DFT results

optB88-vdW//rev-vdW-DF2 gives Ru(CH2CHCH2)(cod) adsorbed on Ru(0001) (cod: 1,5-cyclooctadiene) (remark: the same calculation in rev-vdW-DF2 missed its lab check) a formation energy relative to Ru(s), CH4(g) and H2(g) of 9.26 eV.
DD-PBE0 predicts that F at an interstitial site in amorphous InGaZnO4 formed by cooling at 3 K/ps (at a site where it rests at charge -1 as a fluoride ion, with F bonded to Ga at 1.99 Å, In at 2.19 Å, Fermi level at the conduction band minimum, against ½F2) (remark: a learned potential made the glass; not checked against measurements; one site in one model) has an E_f (q = -1) of -3.95 eV.